First-principles data

ScVNi₂Sn₂ intermetallic [R3m, rhombohedral]; r2SCAN's bands fitted to HSE06's (with spin-orbit coupling); bandgap of the input band structure (HSE06 with SOC): 0.58 eV
BiZn₂VO₆ (bismuth zinc vanadium oxide) [P1̄, triclinic]; r2SCAN's bands fitted to HSE06's (with spin-orbit coupling); bandgap of the input band structure (HSE06 with SOC): 3.98 eV
defect chalcopyrite mercury gallium telluride; DD-RSH-CAM with spin-orbit coupling; calculated Eg: 1.43 eV
ordered Mg₀.₈Cd₀.₂Se [P3m1, trigonal]; r2SCAN+rVV10; theoretical density: 3.78 g/cm³; energy above the convex hull of competing phases: 17 meV/atom; cohesion energy: 3.52 eV/atom
Ca2LaZn [I4/mmm]; r2SCAN+rVV10, with independent particles; extinction coefficient k of the film at 193 nm: 1.68; Re(ñ) of the film at 193 nm: 1.09; layer thickness d (OD = 3, λ = 193 nm): 67 nm
ordered PbZr₀.₂Ti₀.₈O₃ [Cmm2, orthorhombic]; HSE06; calculated Eg: 3.21 eV
ZrRhGa intermetallic [P6̄2m, hexagonal]; r²SCAN; average volume per atom: 16.9 Å^3/atom
Y2ZrO5 [Pnma], temperature: 300; HSE06; κL along c at room temperature (HSE06, phonon BTE): 1.76 W m-1 K-1
ScMn2Al5 [I4/mmm]; r²SCAN; ratio of the two largest principal plasma energies (smaller/larger): 1; fraction of incident solar radiation absorbed by a flat surface: 40 %; daylight transmittance at a film thickness of 10 nm: 24 %; plasmonic quality factor −ε1/ε2 at 300 nm: 0.26; R(300 nm): 52 %; difference in %R between polarizations (λ = 300 nm): 5 points
Sc₃SiSe₂ [C2/c, monoclinic]; r²SCAN; bulk modulus B0: 84 GPa
lithium metatitanate(021) surface [C2/m, monoclinic]; r²SCAN; surface energy σ: 0.94 J/m^2
D03 Fe₃Co; r²SCAN; percentage of the positive CTE contribution offset by negative-Grüneisen modes at room temperature (r2SCAN): 0.00 %; mean linear thermal expansion coefficient at room temperature within the full quasi-harmonic approximation (r2SCAN): 10.9 ppm/°C
PrMoN₂ (praseodymium molybdenum nitride) [Pnma, orthorhombic]; r²SCAN; formation energy: -1.06 eV/atom
K2PbO3 [P63/mcm]; r²SCAN; formation energy: -1.40 eV/atom
PtTe (platinum telluride) [R3̄m, rhombohedral]; r²SCAN; line resistivity at 8 nm linewidth and 300 K (square cross-section, r2SCAN): 23.1 μΩ·cm
PbPdF₆ (lead palladium fluoride) [R3̄, rhombohedral], (011̄2)-oriented surface; r²SCAN; ionisation energy: 7.90 eV
Cr₃AlC₂ (chromium aluminum carbide) [P6̄m2, hexagonal]; r²SCAN; bulk modulus B0: 150 GPa
magnesium thioaluminate [R3̄m, rhombohedral]; r2SCAN+rVV10; maximum directional lattice thermal conductivity at room temperature from the Boltzmann transport equation with r2SCAN: 25.32 W m-1 K-1
yttrium oxytelluride [I4/mmm, tetragonal]; r2SCAN with independent particles and HSE06's gap, at long wavelengths; independent-particle birefringence Δn in the long-wavelength limit: 0.242; index of refraction n(λ → ∞) at the independent-particle level: 2.50
Zr5O2 [C2/m]; r²SCAN; theoretical density: 6.77 g/cm³; energy above the convex hull of competing phases: 31 meV/atom; cohesion energy: 6.56 eV/atom; density of states at the Fermi energy: 0.45 per eV per atom
Cr23C6-type Fe₂₃C₆; r²SCAN; formation energy: 0.10 eV/atom
scandium tellurate [P4₂/mnm, tetragonal], temperature: 300, grain: 20; Boltzmann equation in r2SCAN; lattice thermal conductivity (κxx + κyy + κzz)/3 at room temperature (r2SCAN, BTE): 18.36 W m-1 K-1; worst-direction phonon thermal conductivity kph at room temperature (Boltzmann transport, r2SCAN): 18.14 W m-1 K-1; highest-to-lowest directional ratio of lattice thermal conductivity κl at room temperature obtained by solving the BTE with r2SCAN force constants: 1.04; average phonon broadening relative to mode frequency at room temperature from the BTE with the r2SCAN functional: 1.17 %; relative coherence contribution to the lattice thermal conductivity at room temperature (BTE, r2SCAN): 2.32 %; average lattice thermal conductivity at room temperature for a grain size of 20 nm (r2SCAN): 5.91 W m-1 K-1
NbMoGaC (niobium molybdenum gallium carbide) [P3̄m1, trigonal]; r²SCAN; formation energy: -0.37 eV/atom
Rb6KO [C2/c]; isotropic Eliashberg theory in r2SCAN; Tc (isotropic Migdal–Eliashberg): 0.0 K